Computed values

a-InGaZnO<sub>4</sub> (low density, 5.53 g/cc), O atom (bonded to 1 In, 1 Ga and 2 Zn; 3.82 Å from the defect) at interstitial H (charge -1; as H on metal; nearest metals Zn at 1.7 Å, Zn at 1.9 Å, Zn at 2.1 Å, Ga at 2.7 Å and Zn at 2.7 Å) by HSE06 on r2SCAN geometries (remark: such values missed their lab check; a learned potential made the glass; usually not the lowest form at this charge) -> ¹⁷O NMR quadrupolar coupling parameter C_Q -2.38 MHz